Calculated properties

According to r2SCAN with HSE06 band edges, the As vacancy in CaAs2O6 (P-31m) has a unpaired electrons (charge -5) of 0.00.
At the r2SCAN with HSE06 band edges level, a Na-on-Ba antisite in NaBa4Sb3O12 (Im-3m) (remark: further charges may be stable) shows a unpaired electrons (charge 0) of 1 and a unpaired electrons (charge -1) of 0.00.